At the PBEsol level, BiSbS3 [C2] shows a shortest distance from Bi to its first shell of neighbours of 2.629 Å and a longest distance from Bi to its first shell of neighbours of 2.860 Å.
According to PBEsol, BiScO3 [R3c] (remark: doubtful) has a shortest distance from Bi to its first shell of neighbours of 2.320 Å and a longest distance from Bi to its first shell of neighbours of 2.468 Å.
At the r2SCAN level, BiAlO3 [R3m] (-1.2% biaxial strain in the (0001) plane) (remark: doubtful) shows a shortest distance from Bi to its first shell of neighbours of 2.267 Å and a longest distance from Bi to its first shell of neighbours of 2.267 Å.
According to PBE, Au2BiSbS4 [Cc] has a shortest distance from Bi to its first shell of neighbours of 2.541 Å and a longest distance from Bi to its first shell of neighbours of 2.909 Å.